DFT results

DFT (PBEsol) predicts that a S-on-O substitution (S_{O}) in Zr3HfO (R-3m, rhombohedral) (site fraction 1/7) has a ΔE_sub of 2.91 eV. r2SCAN+rVV10 predicts that a Mg-on-Zn substitution (Mg_{Zn}) (site 1 of 2) in ordered Cd0.4Zn0.6O (R-3m, rhombohedral) (site fraction 1/12) has a ΔE_sub of -2.82 eV. r2SCAN meta-GGA predicts that Si substituting for Al in Rh3CuAl2 (P4/mmm) (1 in 8) has a ΔE_sub of 0.22 eV. r2SCAN+rVV10 predicts that a Pb-on-Hg substitution (Pb_{Hg}) in alpha-HgS (site fraction 1/12) has a ΔE_sub of -0.40 eV. SevenNet-l3i5 (machine-learned potential) gives a P-on-Si substitution (P_{Si}) (site 4 of 8) in SnGeSi4 (Pm, monoclinic) (site fraction 1/16) a ΔE_sub of 0.25 eV. DFT-LDA predicts that Zn substituting for Ga (site 3 of 3) in Ga3AlAs2Sb2 (Pm) (1 in 12) (remark: doubtful: it includes the strain energy of another functional's geometry) has a ΔE_sub of 0.49 eV. r2SCAN meta-GGA predicts that Sr substituting for Ba (11-fold site) in Ba2PN3 (P-1) (1 in 12) has a ΔE_sub of -0.20 eV. optB88-vdW predicts that an I-on-Se substitution (I_{Se}) (site 4 of 4) in ordered In0.375Ga0.625Te0.5Se0.5 (Pm, monoclinic) (site fraction 1/8) (remark: doubtful: it includes the strain energy of another functional's geometry) has a ΔE_sub of 0.41 eV. DFT (PBEsol) gives a La-on-Lu substitution (La_{Lu}) in CuLuSi (P6_3/mmc, hexagonal) (site fraction 1/8) a ΔE_sub of 0.43 eV. rVV10 gives H substituting for O (site 4 of 6) in P2WO8 (P-1) (1 in 32) (remark: doubtful: the cell isn't fully relaxed) a ΔE_sub of 4.86 eV. r2SCAN meta-GGA predicts that Cl substituting for S in Sc4SbS2 (P21/m) (1 in 8) has a ΔE_sub of 1.69 eV. r2SCAN+SOC predicts that Sn substituting for As in BiAsSe (Pnma) (1 in 8) (remark: doubtful: it includes the strain energy of another functional's geometry) has a ΔE_sub of 0.39 eV. HSE06 hybrid DFT predicts that a Ge-on-O substitution (Ge_{O}) (next to 1 Zr) in Ruddlesden-Popper ZrBa2O4 (I4/mmm, tetragonal) (site fraction 1/20) (remark: doubtful: it includes the strain energy of another functional's geometry) has a ΔE_sub of 8.28 eV. r2SCAN+D3(BJ) predicts that a C-on-Se substitution (C_{Se}) in 2H-TaSe2 (P6_3/mmc, hexagonal) (site fraction 1/16) has a ΔE_sub of 2.43 eV. DFT (PBEsol) gives In substituting for Al (next to 4 Al and 8 Ta) in Ta5Al3 (Cmmm) (1 in 12) a ΔE_sub of 0.85 eV. r2SCAN+D3(BJ) gives an Ir-on-Al substitution (Ir_{Al}) in B20 AlPt (P2_13, cubic) (site fraction 1/32) a ΔE_sub of 3.50 eV. r2SCAN+SOC gives an Ag-on-Au substitution (Ag_{Au}) in Au3FrSe2 (P-3m1, trigonal) (site fraction 1/18) a ΔE_sub of -0.09 eV. HSE06 hybrid DFT gives Tl substituting for Sn (site 2 of 3) in SnGeTe2 (C2) (1 in 9) (remark: doubtful: it includes the strain energy of another functional's geometry) a ΔE_sub of 0.07 eV. HSE06 hybrid DFT predicts that a Ge-on-Ir substitution (Ge_{Ir}) in A15 IrNb3 (site fraction 1/8) has a ΔE_sub of 1.01 eV. HSE06 hybrid DFT predicts that a Pd-on-Ti substitution (Pd_{Ti}) in TiS2 (I4_1/amd, tetragonal) (site fraction 1/8) (remark: doubtful: it includes the strain energy of another functional's geometry) has a ΔE_sub of 4.06 eV. r2SCAN+SOC gives a Sb-on-Sn substitution (Sb_{Sn}) in SnNiZr4 (P4/mcc, tetragonal) (site fraction 1/4) a ΔE_sub of -0.59 eV. r2SCAN meta-GGA predicts that a Br-on-Te substitution (Br_{Te}) in MgLi2GeTe4 (I-4, tetragonal) (site fraction 1/16) has a ΔE_sub of -0.75 eV. vdW-DF gives Br substituting for S (next to 2 Sn and 1 Ti) in ZrTiSn2S8 (P2/m) (1 in 16) (remark: doubtful: it includes the strain energy of another functional's geometry) a ΔE_sub of -0.97 eV. vdW-DF-cx gives a Sn-on-Al substitution (Sn_{Al}) (site 2 of 4) in Al4In2As5Sb (P3m1, trigonal) (site fraction 1/16) (remark: doubtful: it includes the strain energy of another functional's geometry) a ΔE_sub of 1.25 eV. r2SCAN+SOC gives Sb substituting for Sn in Pd5SnP (P4/mmm) (1 in 4) a ΔE_sub of 0.61 eV. PET-OMat-S (machine-learned potential) predicts that In substituting for Mg (13-fold site) in Mg3RhAg2 (P4/mmm) (1 in 12) has a ΔE_sub of 0.10 eV. r2SCAN meta-GGA predicts that Y substituting for Zr in Mg2HfZrN4 (P2/m) (1 in 4) has a ΔE_sub of 2.35 eV. r2SCAN+D3(BJ) gives a Ba-on-K substitution (Ba_{K}) (8-fold site) in K2As3 (Fmmm, orthorhombic) (site fraction 1/12) a ΔE_sub of -0.74 eV. PET-MAD-S 1.6 (machine-learned potential) predicts that Al substituting for Ge (next to 4 Sn) in SnGe2 (I-4m2) (1 in 20) has a ΔE_sub of 0.35 eV. vdW-DF-C09 gives a Ba-on-La substitution (Ba_{La}) in Pt2Ir3La (P6/mmm, hexagonal) (site fraction 1/6) (remark: doubtful: it includes the strain energy of another functional's geometry) a ΔE_sub of 2.12 eV. optB88-vdW gives a Zn-on-Ga substitution (Zn_{Ga}) (site 2 of 3) in Ga4Pd3PtCa2 (C222, orthorhombic) (site fraction 1/12) (remark: doubtful: it includes the strain energy of another functional's geometry) a ΔE_sub of 0.16 eV. DFT (PBEsol) gives a Si-on-As substitution (Si_{As}) in chalcopyrite SnZnAs2 (site fraction 1/16) a ΔE_sub of 1.11 eV.